1. elementary step WCl₆* + B* → WCl₅* + BCl* on W(110): harmonic transition-state theory on rev-vdW-DF2 (remark: this method missed its lab check on barriers; only an estimate, as no saddle converged; further bonds break past the saddle) 200 °C forward rate constant per site at unit coverages, log10(k/s⁻¹) 5.8, 300 °C forward rate constant per site at unit coverages, log10(k/s⁻¹) 7.1, 400 °C forward rate constant per site at unit coverages, log10(k/s⁻¹) 7.9, log10 of the reverse rate constant in s⁻¹ at 300 °C, per site at unit coverages -22.7